Formula & Symmetry & System & Theory & Result \\
\hline
Ca2CuZnO4 & P4/mmm & - & DFT (r2SCAN) & density ρ 3.878 g/cc; nearest-neighbor distance averaged over all atoms 1.958 Å; a-axis length 3.693 Å; length of lattice vector c 8.570 Å; ⟨d_NN⟩ (Ca site, 8-fold coordination) 2.604 Å \\
iron rhodium cobalt silicide (FeRhCoSi) & F-43m, #216 & -2% [001] uniaxial strain & DFT (r2SCAN) & density ρ 8.425 g/cc; nearest-neighbor distance averaged over all atoms 2.506 Å; minimum distance from Si to its nearest neighbors 2.506 Å; largest Si–ligand distance in the first coordination shell 2.506 Å; average strain perpendicular to the loading direction 0.793 % \\
copper zinc chloride (Cu2ZnCl4) & P-42m, #111 & - & hybrid DFT (HSE06) & density ρ 3.490 g/cc; nearest-neighbor distance averaged over all atoms 2.313 Å; a-axis length 5.480 Å; length of lattice vector c 5.296 Å; ⟨d_NN⟩ (Cl site, 3-fold coordination) 2.337 Å \\
sodium magnesium phosphide (NaMgP) & R-3m, #166 & - & DFT (r2SCAN) & density ρ 2.029 g/cc; nearest-neighbor distance averaged over all atoms 2.682 Å; a-axis length 4.400 Å; length of lattice vector c 22.92 Å; ⟨d_NN⟩ (P site, 8-fold coordination) 2.760 Å \\
CsRbGeCl4 & I4mm, #107 & - & hybrid DFT (HSE06) & density ρ 3.054 g/cc; nearest-neighbor distance averaged over all atoms 2.846 Å; a-axis length 5.267 Å; length of lattice vector c 16.97 Å; mean Cl NN distance 2.665 Å \\
rhodium germanide (RhGe2) & Fm-3m, #225 & - & DFT (r2SCAN) & density ρ 8.082 g/cc; nearest-neighbor distance averaged over all atoms 2.549 Å; a-axis length 5.886 Å; ⟨d_NN⟩ (Ge site, 4-fold coordination) 2.549 Å \\
rubidium indium lutetium sulfide (Rb2InLuS4) & P2/m, #10 & - & DFT (r2SCAN) & density ρ 4.727 g/cc; nearest-neighbor distance averaged over all atoms 2.836 Å; a-axis length 6.875 Å; b lattice parameter 3.942 Å; length of lattice vector c 7.981 Å; β (conventional cell) 107.0 ° \\
Li2TlAsBr6 & R-3, #148 & - & DFT (r2SCAN) & density ρ 4.129 g/cc; nearest-neighbor distance averaged over all atoms 2.737 Å; a-axis length 6.768 Å; length of lattice vector c 23.50 Å; ⟨d_NN⟩ (Br site, 3-fold coordination) 2.719 Å \\
Ca2AgAu3In2 intermetallic & P-4m2, #115 & - & DFT (r2SCAN) & density ρ 9.828 g/cc; nearest-neighbor distance averaged over all atoms 3.009 Å; a-axis length 4.936 Å; length of lattice vector c 6.994 Å; average distance between Ag and its 8 nearest neighbours 3.032 Å; average distance between Au and its 8 nearest neighbours 3.022 Å \\
ordered Cd0.25Zn0.75S0.25Se0.75 & P3m1, #156 & - & DFT (r2SCAN) & density ρ 5.135 g/cc; nearest-neighbor distance averaged over all atoms 2.436 Å; a-axis length 4.020 Å; length of lattice vector c 13.35 Å; ⟨d_NN⟩ (Cd site, 4-fold coordination) 2.600 Å \\
ScNiAs & F-43m & -0.5% biaxial strain in the (001) plane & DFT (r2SCAN) & density ρ 6.120 g/cc; nearest-neighbor distance averaged over all atoms 2.506 Å; minimum distance from As to its nearest neighbors 2.506 Å; largest As–ligand distance in the first coordination shell 2.506 Å; lattice strain perpendicular to the (001) planes 0.368 % \\
strontium calcium gold arsenide (SrCaAuAs) & F-43m, #216 & - & DFT (r2SCAN) & density ρ 6.462 g/cc; nearest-neighbor distance averaged over all atoms 3.219 Å; a-axis length 7.433 Å; ⟨d_NN⟩ (As site, 8-fold coordination) 3.219 Å \\